{"formula": "amorphous InGaZnO4", "case": "Zn atom (bonded to 5 O; 3.51 Å from the defect) at an O vacancy (charge +2; the missing O was bonded to 1 In, 2 Ga and 1 Zn; nearest metals Ga at 2.3 Å, In at 2.4 Å, Ga at 2.5 Å, Ga at 2.8 Å and Zn at 2.9 Å)", "xc": "LAK on r2SCAN geometries", "remark": "such values missed their lab check; a learned potential made the glass; the sign means little, as η is near 1", "⁶⁷Zn NMR quadrupolar coupling parameter C_Q [MHz]": 20.2}